Computed values

* cubic copper (Fm-3m), C–C interstitial–interstitial complex, 108-atom host supercell, solutes separated by 2.83 Å, 2 host atoms adjacent to both, 6 copper atoms around each carbon: RPBE on rescaled r2SCAN geometries (remark: not checked against measurements) pair binding energy (positive when binding is favorable) -0.308 eV
* one Ca atom on a free-standing GaSe monolayer missing one Se atom from its upper face: r2SCAN+rVV10 (remark: this method missed its lab check; a lower state that displaces an atom of the sheet isn't counted) binding energy at the global-minimum site with respect to the free atom, positive if bound 3.12 eV, most favourable site energy per Ca atom relative to bulk Ca -0.88 eV, energy at the most stable site relative to an adatom on the pristine sheet -1.32 eV
* cubic metallic rhodium (Fm-3m), interstitial C paired with Al substituting for Rh, cell with 108 lattice sites, defect–defect distance 3.36 Å, 3 bridging host atoms, C 6-fold coordinated to Rh: r2SCAN (remark: not checked against measurements) pair binding energy (positive when binding is favorable) 0.111 eV
* one nickel atom on a free-standing graphene sheet with a four-atom vacancy (a carbon atom and its three bonded neighbours removed): rev-vdW-DF2 on r2SCAN+rVV10 geometries (remark: the same calculation in r2SCAN+rVV10 missed its lab check) binding energy at the global-minimum site with respect to the free atom, positive if bound 4.27 eV, energy at the most stable site relative to an adatom on the pristine sheet -2.76 eV